Calculated properties

1. monoclinic strontium mononitride (space group C2/m), under +6.75% shear between [100] and [010]: PBEsol density of states within about 0.2 eV of the Fermi energy 0.520 states/eV per atom, E(ε) − E(0) 6.002 meV per atom, stress in shear 1.372 GPa
2. BiSbTe<sub>3</sub>, isolated sheet: HSE06@PBE computed electronic band gap 1.2 eV
3. orthorhombic BaZn<sub>2</sub>Si<sub>2</sub>O<sub>7</sub> (space group Cmcm): SCAN0 computed electronic band gap 6.2 eV
4. orthorhombic ordered Hf<sub>0.25</sub>Ti<sub>1.75</sub>N<sub>2</sub>O (space group Imm2): HSE06 computed min. direct gap 1.814 eV